* TiN (100), bare, bis(ethylbenzene)molybdenum adsorbed on a full inhibitor layer of 3-hexyne (bound by hexyne → C6H9* + ½ H2; 2.8 per nm²), less one molecule per cell,, 1.78 nm² surface unit cell: r2SCAN+rVV10 d<sub>min</sub>(H_molecule–Ti_surface) 2.74 Å, z(Mo, precursor) − z(top heavy atom, undisturbed layer) 0.1 Å, net Bader charge on the adsorbed molecule 0.02 e
* Σ19 (532)[-111] symmetric tilt grain boundary in bcc Nb: LAK + Landauer transport (remark: the same calculation in r2SCAN missed its lab check; may depend on the cell's size) specific resistance 0.615 fΩ m², R̄ 53.3 %, Landauer conductance per unit area 0.8670 ×10¹⁵ S/m²
* the gas-phase dissociative electron attachment e⁻ + Nb(NH2) → Nb + NH2⁻: ωB97M-V//ωB97X-D3(BJ) (remark: not checked against measurements) thermochemical threshold at 0 K 3.17 eV
* neutral Fe atom interacting with a neutral Rb atom in vacuum, lowest-energy state found, with respect to the isolated atoms: scalar-relativistic LDA (remark: not checked against measurements) interaction potential at an internuclear distance of 2 Å 0.112 eV, interaction potential at an internuclear distance of 2.2 Å -0.595 eV, interaction potential at an internuclear distance of 2.4 Å -0.985 eV, interaction potential at an internuclear distance of 2.6 Å -1.204 eV
* amorphous HfO<sub>2</sub> on an amorphous InGaZn<sub>4</sub>O<sub>7</sub> substrate, O atom (bonded to 3 Hf at 1.94 to 2.21 Å; 3.2 Å from the defect's centre; 1.9 Å into the amorphous HfO2 from the interface) at an O vacancy with 2 N in place of 2 O beside it (charge +2; 0.8 Å into the amorphous InGaZn4O7 from the interface) in a stack: HSE06 (remark: one small model of the interface; includes a wider rearrangement of the stack; atoms move off their sites) IAO atomic charge of oxygen in the electronic ground state -0.77 e
* substitutional Mo at the Ru site 0.2 Å below the Ru/Si-terminated (110) surface of CsCl-type RuSi: rev-vdW-DF2 height of Mo relative to the top atomic plane of the clean surface -0.01 Å, distance of Mo from the ideal lattice position 0.16 Å, nearest Mo–Si separation 2.56 Å, nearest Mo–Ru separation 2.94 Å, Bader charge on Mo 0.27 e, greatest distance moved by a host atom 0.05 Å
* reaction of water with Si(SiH<sub>3</sub>)<sub>3</sub>-Cl (a cluster model for silicon previously etched with a halogen) that breaks the Si-Cl bond in aqueous solution, +3 explicit H2O, pure H2O, associative: DLPNO-CCSD(T)/CBS//B3LYP-D4 plus ωB97M-V/SMD solvation (remark: this method missed its lab check; the change with temperature is unreliable) log₁₀(k<sub>TST</sub>/s⁻¹) per bond (pure H₂O, 80 °C) 5.8, log₁₀(k<sub>TST</sub>/s⁻¹) per bond (pure H₂O, 160 °C) 5.6
* H-containing amorphous SiOCN (11 at.% H, simulated as Si<sub>40</sub>O<sub>40</sub>N<sub>18</sub>C<sub>10</sub>H<sub>14</sub>), reaction Si-O + HF → Si-F + H-O of one molecule with one Si-O bond, state: before adding the molecule, site: one bond picked for low E<sub>TS</sub>, r = 1.63 Å, attacked Si coordination: 4 O, leaving O coordination: 2 Si at 144° to the bond: r2SCAN+rVV10 (remark: the glass is a bond-switching model) Bader charge on Si at the site of attack 3.26 e, QTAIM charge of the leaving O atom -1.63 e
* non-crystalline In-Zn oxide of metal composition In:Zn = 1:3, Zn atom (bonded to 4 O; 2.83 Å from the defect) at interstitial H (charge +1; as a hydroxyl; nearest metals Zn at 2.4 Å, Zn at 2.5 Å, Zn at 2.6 Å, In at 2.7 Å and Zn at 2.8 Å): HSE06 on r2SCAN geometries (remark: such values missed their lab check; a learned potential made the glass; includes a lasting rearrangement of the glass) ⁶⁷Zn quadrupolar coupling constant C_Q -24.1 MHz
* perovskite BaTiO<sub>3</sub>:Al,Ta (1 Al_Ti + 1 Ta_Ti per 8 f.u.), minimum-energy configuration among those sampled, fully optimized, Cm symmetry, a ≤ b ≤ c in pseudocubic notation: r2SCAN+rVV10 (remark: not checked against measurements; the cell is polar, so this may be a frozen ferroelectric's response; includes local shifts around the defects) ionic polarization calculated from formal charges 14.2 μC cm⁻²
* gas-phase reaction Hf(OMe)3(OiPr) → Hf(OH)(OMe)3 + propene: transition-state theory on ωB97M(2)//PBE0-D3(BJ) (remark: not checked against measurements) log10(k∞/s⁻¹) at 200 °C -16.2, log10(k∞/s⁻¹) at 300 °C -10.9, log10(k∞/s⁻¹) at 400 °C -7.2
* InP, interstitial ruthenium (Ru<sub>i</sub>), at the lowest point of the migration energy curve: PBEsol (remark: a rival form or path lies close; the same calculation in r2SCAN missed its lab check) minimum principal component of the elastic dipole tensor for q = 0 (positive = expansive) 1.2 eV, second-largest principal component of the elastic dipole tensor for charge state 0 (positive if the defect expands the lattice) 1.2 eV, elastic dipole tensor, max. principal value (q = 0, > 0 for expansion) 11.4 eV
* P4mm BaTiO<sub>3</sub>(001) ferroelectric capacitor with RuO<sub>2</sub>-terminated SrRuO<sub>3</sub>(001) top and bottom electrodes in short circuit, 17 cation planes thick, ending in BaO, cubic perovskite SrRuO3 strained to fit the film, abrupt single-domain model, with Pb in place of all the outermost cations at its top interface, polarized toward the top interface, planes counted from the interface that the polarization points away from: r2SCAN+rVV10 (remark: not checked against measurements) PDOS of cation plane 13 at the Fermi level 3.7e-05 per eV per cation, PDOS of cation plane 14 at the Fermi level 0.0035 per eV per cation, PDOS of cation plane 15 at the Fermi level 0.0015 per eV per cation, PDOS of cation plane 16 at the Fermi level 0.059 per eV per cation, PDOS of cation plane 17 at the Fermi level 0.073 per eV per cation
* InNi<sub>2</sub>Sc<sub>2</sub> (P4/mbm), r2SCAN-relaxed structure: PBEsol + Boltzmann transport with a constant relaxation time (remark: the same calculation in r2SCAN missed its lab check on Hall coefficients for a constant mean free path; so anisotropic that a polycrystal's value can lie far from the mean) ordinary R<sub>H</sub> (B ∥ a, B → 0, 295 K) 0.298 ×10⁻¹⁰ m³/C, normal Hall coefficient at 295 K in a weak magnetic field parallel to c (negative for n-type conduction) -8.35 ×10⁻¹⁰ m³/C, ordinary Hall effect (OHE) coefficient averaged over orientations at 295 K (weak field, negative for electrons) -2.59 ×10⁻¹⁰ m³/C
* wurtzite Al<sub>0.67</sub>Sc<sub>0.33</sub>N with Be on 8.33% of the cation sites and O on 8.33% of the anion sites, zero pressure, one Al<sub>28</sub>Sc<sub>16</sub>Be<sub>4</sub>N<sub>44</sub>O<sub>4</sub> SQS, single-domain state: LDA (remark: not checked against measurements) e31 0.18 C m⁻², e15 0.25 C m⁻², effective piezoelectric stress coefficient e<sub>31</sub>,f of a clamped film -2.35 C m⁻²
* CHC(C)O adsorbed on Rh(211) precovered with 16.9 O per nm², 1.07 nm² cell: optB88-vdW//rev-vdW-DF2 (remark: the same calculation in rev-vdW-DF2 missed its lab check on clean surfaces; the surface itself rearranges; the layer rearranges into a higher form than its reference, and a lower one may exist; an adsorbed state may be short-lived; the layer has a lower arrangement that the search missed; may include a further rebuilding of the surface; the layer is metastable) ΔE<sub>f</sub> (vs. CH<sub>4</sub>(g), H<sub>2</sub>O(g), H<sub>2</sub>(g)) 5.46 eV, E<sub>ads</sub> − E<sub>ads</sub>(clean surface), positive if weaker 1.98 eV
* sinoite (Si<sub>2</sub>N<sub>2</sub>O), interstitial hydrogen complexed with fluorine substituting for oxygen (H<sub>i</sub>–F<sub>O</sub>), charge -2, atom: N with 3 Si at 1.69 to 1.90 Å, 2.4 Å from the defect: r2SCAN ΔSCF (remark: such values missed their lab check) binding-energy shift of the N 1s photoemission peak from its position in the defect-free material -2.34 eV, initial-state component of the nitrogen 1s XPS chemical shift, referenced to the defect-free host -2.15 eV, core-hole screening component of the nitrogen 1s XPS chemical shift vs. the defect-free crystal -0.19 eV
* Zr–N bond scission in ZrF<sub>3</sub>-NHZr(OH)<sub>3</sub> (oxidized Zr nitride surface cluster) by aqueous H<sub>2</sub>O<sub>2</sub> with retention of the O–O bond, pathway other than the lowest located, new ligand first coordinates at the metal center, 3 additional waters treated explicitly, 1 molar etchant: r2SCAN-D4/SMD//B3LYP-D4 (remark: this method missed its lab check; the metal has fewer neighbors than in many solids, so may react far more easily than its film; the metal may hold too few waters; ωB97M-V's barriers on metals are below measured ones; forms with a further bridge, which can be much lower, were left out) activation free energy at 25 °C (largest rise from the reactants or any earlier minimum) 49.2 kJ mol⁻¹
* CH<sub>2</sub>C(C)CC(CH)CH_ads on ruthenium (10-15): r2SCAN+rVV10//rev-vdW-DF2 (remark: the same calculation in rev-vdW-DF2 missed its lab check) ΔE<sub>f</sub> [CH<sub>4</sub>(g)/H<sub>2</sub>(g) reference] 7.91 eV
* non-crystalline SiO<sub>2</sub> with 4.1 surface OH per nm², reaction O-H* + O-Zr(NEtMe)3* → (O)2Zr(NEtMe)2* + HNEtMe (later ligand exchange; following O-H* + Zr(NEtMe)4 → O-Zr(NEtMe)3* + HNEtMe; the grafted Zr is bonded to one O of the surface), surface cell area 1.45 nm²: rev-vdW-DF2//r2SCAN+rVV10 (remark: not checked against measurements; one patch of a glass that a learned potential made) ΔE<sub>r</sub> at the best site identified, products at infinite separation -0.14 eV
* ZnO, interstitial hydrogen complexed with nitrogen substituting for oxygen (H<sub>i</sub>–N<sub>O</sub>), charge +1, spin 1/2, about Cs symmetry, nucleus: O with 4 Zn at 1.89 to 2.00 Å, 3.21 Å from the atom with the most spin: r2SCAN on HSE06 geometries nuclear quadrupole coupling constant of ¹⁷O -0.64 MHz, Voronoi spin population of the atom 0.048 electrons
* gas-phase ion-pair formation e⁻ + Sn(vinyl)2 → Sn(vinyl)⁺ + C2H3⁻ + e⁻: CCSD(T)//ωB97X-D3(BJ) (remark: not checked against measurements) thermochemical threshold at 0 K 8.89 eV
* non-crystalline Ga-Zn oxide of metal composition Ga:Zn = 1:1, O atom (of those within 4 Å) whose 1s level changes most at an O vacancy holding one H (charge +1): r2SCAN ΔSCF (remark: not checked against measurements; a learned potential made the glass; some sites include a lasting rearrangement of the glass) 1σ spread of the O 1s core-level binding-energy shift over 6 sites 0.25 eV
* amorphous Si<sub>28</sub>B<sub>6</sub>P<sub>4</sub>O<sub>75</sub> (BPSG, 3 B : 2 P : 14 Si), reaction B-O + HF → B-F + H-O of one molecule with one B-O bond, min. found across such bonds: PBE0-D3(BJ) on r2SCAN+rVV10 geometries (remark: the same calculation in r2SCAN+rVV10 missed its lab check on reaction energies; the glass is a bond-switching model; the attacked bond doesn't fully break) ΔE<sub>r</sub> with respect to the isolated gas molecule and the empty glass host (exothermic if < 0) -1.04 eV